DFT results

[DFT (r2SCAN)] NaZnCO3F (space group P-6m2), at 4 GPa: atomic volume = 11 Å³ per atom